DFT results

N2 adsorbed on Si(100)-(2×1), with one Cl on each dimer atom, coverage 0.85 per nm², intact by HSE06-D3//r2SCAN+rVV10 (remark: not checked against measurements) -> adsorption energy (negative if bound) -0.11 eV
reaction Ru(cyclo[C(C(CH3)2)CHCHC(CH3)CHCH])(chd)* → Ru(chd)* + cyclo[C(C(CH3)2)CHCHC(CH3)CHCH]* on Ru(0001), chd: 1,3-cyclohexadiene by harmonic transition-state theory on r2SCAN+rVV10//rev-vdW-DF2 (remark: the same calculation in rev-vdW-DF2 missed its lab check on barriers; a bond is so stretched that an adsorbate may be little more than its pieces; the path may not begin at the reactant's pose; no saddle was found on the path) -> log10 of the forward rate coefficient in s⁻¹ at 200 °C 13.0, log10 of the forward rate coefficient in s⁻¹ at 300 °C 13.1, log10 of the forward rate coefficient in s⁻¹ at 400 °C 13.1
reaction CH3* + O* → CH2* + OH* on the Mo(110) surface by harmonic transition-state theory on r2SCAN+rVV10//rev-vdW-DF2 (remark: the same calculation in rev-vdW-DF2 missed its lab check on barriers) -> log10 k_fwd (s⁻¹ per site, unit coverages) at 200 °C -1.2, log10 k_fwd (s⁻¹ per site, unit coverages) at 300 °C 1.3, log10 k_fwd (s⁻¹ per site, unit coverages) at 400 °C 3.1, log10 of the reverse rate constant in s⁻¹ at 300 °C, per site at unit coverages 7.8
gaseous TiF2(NMe2), name: (dimethylamido)difluorotitanium by ωB97X-D3(BJ) -> centre-to-ligand Ti–F distance 1.798 Å, Ti–N distance 1.873 Å, F-Ti-F bond angle 126 degrees, F–Ti–N angle 117 degrees
quartz (SiO2) [P3221], Hf_Si-V_O, M_tot = 0 μ_B at q = +2, M_tot = 1 μ_B at q = +1, metastable state at q = +2 by DFT-r2SCAN (remark: a lower electronic state was found; one charge is never the lowest (negative U); such values missed their lab check) -> reorganization energy in charge state +2, from the optimized geometry of charge state +1 3.39 eV, reorganization energy in charge state +1, from the optimized geometry of charge state +2 1.87 eV
amorphous SiOC (9 at.% C, no H, modeled as Si42C10O64), reaction Si-C + HF → Si-F + H-C of one molecule with one Si-C bond, at one bond of length 1.97 Å chosen for a low saddle-point energy, nearest neighbours 2 O and 2 C for the attacked Si and 4 Si for the leaving C (at 84°, 104° and 129° relative to the bond) by rev-vdW-DF2 on r2SCAN+rVV10 geometries (remark: not checked against measurements; the glass is a bond-switching model) -> initial-state energy (molecule next to the bond) referenced to the free gas and the bare glass -0.49 eV
an interstitial O2 molecule in amorphous In-Zn oxide (In:Zn = 2:1), charge -2, as a peroxide ion, with O bonded to In at 2.22 Å, Zn at 2.27 Å, Zn at 2.29 Å, and O bonded to Zn at 2.21 Å, In at 2.25 Å, In at 2.44 Å by DFT-r2SCAN (remark: a learned potential made the glass) -> length of the O-O bond 1.513 Å, highest defect-mode frequency in the harmonic, fixed-host approximation 792 1/cm, average Bader charge of those O atoms -0.72 e
free-standing (101) slab of polar orthorhombic (Pca21) Hf0.5Zr0.5O2 with 12 cation layers, polarization along the c axis, alternating Hf/Zr layers, bare surfaces by r2SCAN+rVV10 (remark: not checked against measurements; it may have no barrier to the lower form; only metastable) -> mean M–(μ_2-O) bond distance on the face with negative bound charge 1.99 Å, mean atoms-in-molecules (AIM) charge per O atom bonded to 2 cations at the negative (P−) polar face -1.24 e, mean M–(μ_3-O) bond distance on the face with negative bound charge 2.14 Å, mean atoms-in-molecules (AIM) charge per O atom bonded to 3 cations at the negative (P−) polar face -1.31 e
amorphous InGaZnO4 of low density (4.75 g/cm³), O atom (bonded to 2 In and 1 Ga; 3.16 Å from the defect) at an O vacancy (charge 0; the missing O was bonded to 1 In, 1 Ga and 1 Zn; nearest metals Ga at 1.5 Å, In at 1.9 Å, Zn at 2.2 Å, Ga at 3.3 Å and Ga at 3.4 Å) by HSE06 on r2SCAN geometries (remark: such values missed their lab check; a learned potential made the glass; the sign means little, as η is near 1) -> oxygen-17 quadrupolar coupling C_Q 3.03 MHz
P42/nmc Hf0.5Zr0.5O2 containing 4.69% uncompensated V_O per O site, fully relaxed, single Hf16Zr16O61 SQS by DFT-HSE06 (remark: not checked against measurements) -> calculated band gap (counting any defect levels) 1.81 eV
gas-phase reaction Ru(iPr-amd)3 → Ru(iPr-amd)2 + iPr-amd, iPr-amd: N,N'-diisopropylacetamidinato by a collision-limit estimate on ωB97M-V//PBE0-D3(BJ) (remark: not checked against measurements) -> log10 of an upper bound on the high-pressure rate constant in s⁻¹ at 200 °C -10.9, log10 of an upper bound on the high-pressure rate constant in s⁻¹ at 300 °C -5.0, log10 of an upper bound on the high-pressure rate constant in s⁻¹ at 400 °C -0.9
gas-phase reaction CoCp(vtms)(CO) → CoCp(CO) + SiMe3(vinyl), vtms: vinyltrimethylsilane by PBE0-D3(BJ) (remark: this method missed its lab check) -> reaction enthalpy for bond cleavage at 298 K 94.0 kJ/mol, ΔS_rxn at 298 K and 1 bar 212 J/(mol K)
8-formula-unit anatase TiO2 cell containing 2 Y_Ti and 1 oxygen vacancy (V_O), relaxed to zero stress, lowest-energy configuration sampled, SG P1, axes as in ideal anatase, a ≤ b by DFT-PBEsol (remark: not checked against measurements; the anatase cell is probably only metastable; the anatase cell is partly reconstructed; an anion lies between two sites, so this means little; includes local shifts around the defects) -> average polar displacement of Ti along a 0.038 Å, site-averaged Ti polar displacement δ_b 0.006 Å, average Ti polar off-centering along c 0.054 Å, ionic polarisation (point-charge model, formal valences) 13.6 μC/cm²
gaseous SnH2(NH2), name: amidodihydridotin by PBE0-D3(BJ)//ωB97X-D3(BJ) (remark: not checked against measurements) -> vertical ionization energy 7.76 eV, ionization energy (adiabatic) 6.95 eV, VEA 1.01 eV, adiabatic EA 1.69 eV, VDE (anion) 2.33 eV
amorphous In-Zn oxide (In:Zn = 1:3), O atom (bonded to 1 In and 3 Zn; 3.10 Å from the defect) at an O vacancy (charge +2; the missing O was bonded to 2 In and 2 Zn; nearest metals Zn at 1.8 Å, Zn at 2.4 Å, In at 2.6 Å, Zn at 2.6 Å and In at 2.7 Å) by HSE06 on r2SCAN geometries (remark: such values missed their lab check; a learned potential made the glass) -> oxygen-17 quadrupolar coupling C_Q -0.95 MHz
Ge–Si oxidation by HO2⁻(aq) in SiGe modeled as the Ge(SiH3)(OH)2-SiH3 cluster, multistep oxidation in 1 M etchant with 2 extra explicit solvent waters by PBE0-D3(BJ)/SMD//B3LYP-D4 (remark: this method missed its lab check; the change with temperature is unreliable; another path, with a much lower barrier, may be taken instead; ωB97M-V's barriers for Ge and SiGe are far above those from measured etch rates) -> decadic logarithm of the Eyring–Polanyi rate per bond in s⁻¹ at 80 °C with etchant at 1 mol dm⁻³ 5.6
amorphous phase of In-Ga-Zn-O with 3:1:1 cation stoichiometry, Ga atom (bonded to 4 O at 1.78 to 2.12 Å), quenched structure 4, no defects by DFT-r2SCAN (remark: such values missed their lab check; a learned potential made the glass) -> NQCC C_Q for Ga-71 37.1 MHz, asymmetry parameter of the nuclear quadrupole interaction 0.63
amorphous phase of In-Ga-Zn-O with 2:1:1 cation stoichiometry, O atom (neighbours Zn at 1.99 Å (which has 4 O), In at 2.08 Å (5 O), In at 2.08 Å (5 O); 2.75 Å from the defect) at an O vacancy (charge 0; the missing O was bonded to 1 In and 2 Ga; nearest metals Ga at 1.6 Å, Ga at 1.6 Å, In at 2.1 Å, Zn at 3.2 Å and In at 3.2 Å) by LAK on r2SCAN geometries (remark: such values missed their lab check; a learned potential made the glass; the sign means little, as η is near 1) -> oxygen-17 quadrupolar coupling C_Q 3.37 MHz, asymmetry parameter of the nuclear quadrupole interaction 0.99
tetragonal-phase (P4mm) BaTiO3(001) with RuO2-terminated SrRuO3(001) top and bottom contacts shorted together, 17 cation planes thick, ending in BaO, cubic perovskite SrRuO3 strained to fit the film, abrupt single-domain model, with La in place of all the outermost cations at its top interface, polarized away from the top interface by r2SCAN+rVV10 (remark: not checked against measurements; sensitive to spin; a band edge is near the Fermi level in r2SCAN+rVV10, so carriers may spill into the film; sensitive to spin in the reference capacitor) -> Δ(E_CBM − E_F) at the top interface relative to the stoichiometric termination -0.70 eV
antipolar orthorhombic (Pbca) Hf0.5Zr0.5O2 with Y on 6.25% of the cation sites and compensating vacancies on 1.56% of the O sites, clamped to the polar phase's (111) plane at +1% biaxial strain, in its own lowest orientation, one quasi-random Hf15Zr15Y2O63 cell by r2SCAN+rVV10 (remark: not checked against measurements) -> film energy relative to the polar orthorhombic phase (Pca2_1) film -11.4 meV per formula unit
pristine C54 TiSi2(001), reacted GaEt3 (split into C4H10Ga (on Si and Ti) and C2H5 (on Si and Ti)), coverage 0.64 × 10¹⁴ cm⁻² by r2SCAN on r2SCAN+rVV10 geometries (remark: the thin slab distorts; the surface is metastable, as it has a lower form; other products may be lower) -> post-adsorption work function φ 3.34 eV
an isolated pair of neutral Li atoms, lowest electronic state found, relative to the separate atoms by scalar-relativistic LDA (remark: not checked against measurements) -> V(r = 2 Å) -0.405 eV, V(r = 2.2 Å) -0.754 eV
Sb-substituted GaN in the zinc blende structure, with a Sb cation site fraction of 25%, fully relaxed, single Ga36Sb12N48 SQS by DFT (LDA) (remark: not checked against measurements) -> a-axis lattice constant 4.621 Å
4H-SiC, P_Si-O_i, 4H polytype, charge 0, spin 1/2, on the hexagonal site of Si, about Cs symmetry, nucleus: Si with 4 C at 1.84 to 1.88 Å, 2.75 Å from the atom with the most spin by DFT-HSE06 (remark: this charge is never the stable one) -> ∫(ρ↑ − ρ↓) dV over the atom's Voronoi cell 0.027 electrons, integrated s spin density inside the atomic PAW sphere 0.002 electrons, atomic d spin population ρ_d (PAW sphere) 0.005 electrons
FE o-phase HfO2 (Pca2_1) containing clusters of adjacent substitutional La atoms (12.5% of cations) and compensating O vacancies (3.12% of O sites), zero stress, Hf28La4O62 supercell, single domain, axis 1 ∥ long axis, axis 3 ∥ P (fluorite reference) by DFT-PBEsol (remark: not checked against measurements; the polar phase is strongly distorted) -> elastic stiffness constant C44 57 GPa, elastic stiffness constant C55 60 GPa, elastic stiffness constant C66 93 GPa
gaseous NiI2, name: nickel diiodide by ωB97M-V//ωB97X-D3(BJ) (remark: not checked against measurements; the ion may have a lower form) -> IE_ad (rearranged cation structure) 9.48 eV
Pbca-HfO2 (antipolar orthorhombic polymorph), epitaxially strained to the (101) plane of the polar phase at -1% biaxial strain, in its own lowest-energy orientation by r2SCAN+rVV10 -> CN_eff(Hf) 6.9, mean Hf bond length 2.129 Å, CN_eff(O) 3.5, mean O bond length 2.127 Å
pristine Cu(111), reaction BuSH → SH* + C4H9* (BuSH = butanethiol), lateral cell area: 0.88 nm² by RPBE//r2SCAN+rVV10 (remark: r2SCAN+rVV10 missed its lab check on barriers) -> E_TS − E_IS, with the adsorbed state as initial state (IS) 1.10 eV, E_TS relative to the separated reactants 1.32 eV
HfNi3 [R-3m], r2SCAN structure by HSE06 + Boltzmann transport with a constant mean free path (remark: not checked against measurements) -> transverse ordinary magnetoresistance Δρ/ρ_0 (three-axis mean, B × mean free path = 100 T·nm) 1.0 %, transverse ordinary magnetoresistance Δρ/ρ_0 (three-axis mean, B × mean free path = 1000 T·nm) 39 %, longitudinal orbital MR ratio [ρ(B) − ρ(0)]/ρ(0) at Bℓ = 100 T nm, three-axis mean 0.39 %, longitudinal orbital MR ratio [ρ(B) − ρ(0)]/ρ(0) at Bℓ = 1000 T nm, three-axis mean 11 %
C2H4/Rh(111), simulation cell of 1.01 nm² in the surface plane by r2SCAN+rVV10//rev-vdW-DF2 (remark: the slab's lower magnetic state isn't used) -> mean adsorption energy per adsorbate at 1.0 per nm² (negative values mean binding) -1.50 eV, mean adsorption energy per adsorbate at 2.0 per nm² (negative values mean binding) -1.47 eV, mean adsorption energy per adsorbate at 3.0 per nm² (negative values mean binding) -1.44 eV, mean adsorption energy per adsorbate at 4.0 per nm² (negative values mean binding) -1.41 eV, mean adsorption energy per adsorbate at 5.0 per nm² (negative values mean binding) -1.36 eV, mean adsorption energy per adsorbate at 6.0 per nm² (negative values mean binding) -1.22 eV
antipolar orthorhombic (Pbca) ZrO2 with Y on 6.25% of the cation sites and compensating vacancies on 1.56% of the O sites, clamped to the polar phase's (111) plane at 0% biaxial strain, in its own lowest orientation, one quasi-random Zr30Y2O63 cell by HSE06 on r2SCAN+rVV10 geometries (remark: not checked against measurements) -> calculated band gap (counting any defect levels) 4.94 eV
amorphous Ga2O3, O atom (neighbours Ga at 1.84 Å (which has 4 O), Ga at 1.90 Å (5 O), Ga at 1.91 Å (5 O)), defect-free, quenched sample 1 by DFT-r2SCAN (remark: not checked against measurements; a learned potential made the glass) -> initial-state O 1s core-level binding energy shift relative to the O average in the defect-free film 0.19 eV